Crystal & System & Method & Remark & ¹¹⁵In NMR quadrupolar coupling parameter C_Q [MHz] \\
\hline
amorphous form of InGaZnO$_4$ & In atom (bonded to 5 O; to 6 O without the defect; 2.41 Å from the defect) at an O vacancy holding one H (charge +1; as H on metal; the missing O was bonded to 2 In and 2 Zn; nearest metals Zn at 1.9 Å, In at 2.0 Å, In at 2.4 Å, Zn at 2.5 Å and Zn at 3.8 Å) & HSE06 on r2SCAN geometries & such values missed their lab check, which had only other elements; a learned potential made the glass; the sign means little, as η is near 1 & -257 \\
In-Ga-Zn oxide (amorphous, 4:2:3 metal atomic ratio) & In atom (bonded to 5 O; 1.92 Å from the defect) at an O vacancy (charge 0; the missing O was bonded to 2 In and 1 Ga; nearest metals Ga at 1.6 Å, In at 1.8 Å, In at 1.9 Å, In at 3.1 Å and Ga at 3.3 Å) & HSE06 on r2SCAN geometries & such values missed their lab check, which had only other elements; a learned potential made the glass & -138 \\
In-Ga-Zn oxide (amorphous, 10:1:1 metal atomic ratio) & In atom (bonded to 5 O; 3.73 Å from the defect) at an O vacancy holding two H (charge +2; as one H on metal and a hydroxyl; the missing O was bonded to 3 In; nearest metals In at 1.8 Å, In at 2.3 Å, In at 2.3 Å, In at 3.2 Å and In at 3.6 Å) & HSE06 on r2SCAN geometries & such values missed their lab check, which had only other elements; a learned potential made the glass & 349 \\
amorphous In-Ga-Zn oxide (In:Ga:Zn = 2:1:1) & In atom (bonded to 5 O; 3.50 Å from the defect) at an O vacancy (charge +2; the missing O was bonded to 2 In, 1 Ga and 1 Zn; nearest metals In at 2.1 Å, Zn at 2.4 Å, Ga at 2.4 Å, In at 2.7 Å and In at 3.5 Å) & HSE06 on r2SCAN geometries & such values missed their lab check, which had only other elements; a learned potential made the glass; the structure isn't a minimum in HSE06 & -334 \\
amorphous In-Zn-O with In:Zn = 2:1 & In atom (bonded to 6 O; 2.80 Å from the defect) at interstitial H (charge +1; as a hydroxyl; nearest metals Zn at 2.3 Å, In at 2.6 Å, In at 2.7 Å, In at 2.8 Å and In at 2.8 Å) & LAK on r2SCAN geometries & such values missed their lab check, which had only other elements; a learned potential made the glass & 200 \\
In-Ga-Zn oxide (amorphous, 2:2:1 metal atomic ratio) & In atom (bonded to 6 O at 2.05 to 2.39 Å), quenched sample no. 3, free of defects & HSE06 on r2SCAN geometries & such values missed their lab check, which had only other elements; a learned potential made the glass & 231 \\
amorphous In-Ga-O with In:Ga = 3:1 & In atom (bonded to 4 O; to 5 O without the defect; 2.52 Å from the defect) at an O vacancy (charge +2; the missing O was bonded to 4 In; nearest metals In at 2.4 Å, In at 2.5 Å, In at 2.6 Å, In at 3.1 Å and In at 3.2 Å) & HSE06 on r2SCAN geometries & such values missed their lab check, which had only other elements; a learned potential made the glass; includes a lasting rearrangement of the glass & -188 \\
amorphous In-Ga-Zn oxide (In:Ga:Zn = 5:1:3) & In atom (bonded to 6 O at 2.12 to 2.44 Å), defect-free, quenched sample 3 & HSE06 on r2SCAN geometries & such values missed their lab check, which had only other elements; a learned potential made the glass & 211 \\